DFT results

We ran r2SCAN+rVV10+SOC on Ga4PAs2Sb (space group I-4) (under uniaxial strain of -3% in the [110] direction, other dimensions fixed) and found that its calculated min. direct gap is 0.669 eV.

When GaAl2P2As (space group Imm2) is calculated with PBEsol0, the calculated min. direct gap is 2.998 eV.

When AsSeCl (space group P63mc) is calculated with HSE06+D3(BJ), the calculated min. direct gap is 1.713 eV.

When InGaAl2O6 (space group R3m) is calculated with evGW@r2SCAN, the calculated min. direct gap is 5.050 eV.

We ran DFT-HSE06 on Rb6Au4BrCl (space group I4/mmm) and found that its calculated min. direct gap is 1.474 eV, its reciprocal of the direction-averaged inverse hole effective mass is 0.315 m_e, its shear modulus (VRH average) is 7.59 GPa, its VRH Young's modulus is 19.10 GPa, its elastic constant C11 is 22.61 GPa and its elastic constant C12 is 9.61 GPa.

We ran DFT-HSE06 on InGa6P7 (space group R3m) (-2% (0001) biaxial strain) and found that its calculated min. direct gap is 2.145 eV, its energy difference ΔE with respect to the unstrained lattice is 10.54 meV/atom and its mean biaxial stress (tension positive) is -4.119 GPa.

When Cs2ZrF6 (space group P-3m1) is calculated with DD-r2SCANH, the calculated min. direct gap is 12.34 eV.

When BaSrSTe (space group R3m) is calculated with optB88-vdW, the calculated min. direct gap is 2.343 eV.